DFT results

According to r2SCANh, Mo₈RhIn₁₅O₄₈ [Cmm2] has a heat of formation of -1.84 eV per atom. At the r2SCAN meta-GGA level, hexagonal dinickel silicide shows a heat of formation of -0.47 eV per atom. In experiments on Ni2Si (anti-PbCl2 type, low-temperature form, Pnma), the formation enthalpy is -132 kJ/mol (298 K). According to r2SCAN meta-GGA, Nb3VO10 [Imm2] has a heat of formation of -2.75 eV per atom. At the r2SCAN meta-GGA level, Rh₃Ni₃YAs₄ [P-6m2] shows a heat of formation of -0.64 eV per atom. At the r2SCAN+rVV10 level, silicon monoselenide (SiSe) [C2/m] shows a heat of formation of -0.28 eV per atom. At the r2SCAN meta-GGA level, Al₂Ru₃Mg₂ [I4/mmm] shows a heat of formation of -0.37 eV per atom. At the r2SCAN meta-GGA level, Al₆CoGe₂ [P-62m] shows a heat of formation of -0.11 eV per atom. According to r2SCAN meta-GGA, Ag₃SbO₄ [P4₁22] has a heat of formation of -0.77 eV per atom.